{"compound": "PtGe2 on CdSe(0001)", "method": "r2SCAN with HSE06 band edges", "remark": "this method failed a lab check: a barrier's change between two contacts on one III–V crystal; this method failed a lab check: a barrier's change between two nitrides or other such compounds on Si or Ge", "electron barrier [eV]": 0.41, "hole barrier [eV]": 1.00}
{"compound": "Ni2Si(101)/ZrSe3(001)", "method": "r2SCAN+rVV10 with HSE06 band edges", "remark": "this method failed a lab check: a barrier's change between two metals on one substrate", "electron barrier [eV]": 0.14, "hole barrier [eV]": 0.80}
{"compound": "RhSi on Ge(001)", "method": "r2SCAN with HSE06 band edges", "electron barrier [eV]": 0.64, "hole barrier [eV]": 0.02}
{"compound": "ZnO(10-10)/TaB2 interface", "method": "r2SCAN with HSE06 band edges", "remark": "this method failed its lab check", "electron barrier [eV]": -0.05, "hole barrier [eV]": 2.55}
{"compound": "monolayer GaS on CuZn(110)", "method": "r2SCAN+rVV10 with HSE06 band edges", "remark": "this method failed a lab check: a barrier's change between two contacts, against spectra", "electron barrier [eV]": 0.868, "hole barrier [eV]": 2.407}
{"compound": "Ge(001)/CuTe interface", "method": "r2SCAN with HSE06 band edges", "remark": "this method failed its lab check", "electron barrier [eV]": 0.33, "hole barrier [eV]": 0.32}
{"compound": "P63/mmc Cd(0001) on Pca21 HfO2(100)", "method": "r2SCAN+rVV10 with HSE06 band edges", "remark": "this method failed a lab check: a barrier's change between two metals on one substrate", "electron barrier [eV]": 1.11, "hole barrier [eV]": 4.93}
{"compound": "ZrN(100)/ZnSe2(100)", "method": "r2SCAN+rVV10 with HSE06 band edges", "remark": "this method failed a lab check: a barrier's change between two metals on one substrate", "electron barrier [eV]": 1.66, "hole barrier [eV]": 0.00}